Computed values

I_Si in CoSi2(110) (Co/Si-terminated, site depth 1.9 Å); rev-vdW-DF2 (remark: this method missed its lab check on pure metals); substitution energy (I taken from gaseous HI minus ½ H2, Si returned to solid Si): 3.12 eV; segregation energy (from the like site 3.8 Å deep, negative if this site is favored): -0.26 eV
F_Si defect in the topmost plane of the Si-terminated (111) surface of NiSi2, F shifts off the site during geometry optimization; BEEF-vdW on rescaled rev-vdW-DF2 geometries (remark: the same calculation in rev-vdW-DF2 missed its lab check on pure metals); substitution energy (F taken from gaseous HF minus ½ H2, Si returned to solid Si): 0.85 eV; segregation energy (from the like site 4.6 Å deep, negative if this site is favored): -0.85 eV
Mg substituting for one Si atom at a depth of 4.4 Å in Si-terminated tetragonal WSi2(112); BEEF-vdW on rescaled rev-vdW-DF2 geometries (remark: the same calculation in rev-vdW-DF2 missed its lab check on pure metals); substitution energy (Mg taken from solid Mg, Si returned to solid Si): 1.53 eV
single F_Al defect 2.8 Å beneath the Al-terminated RuAl(100) surface; rev-vdW-DF2 (remark: this method missed its lab check on pure metals); substitution energy (F taken from gaseous HF minus ½ H2, Al returned to solid Al): 5.51 eV; segregation energy (from the like site 5.8 Å deep, negative if this site is favored): -0.22 eV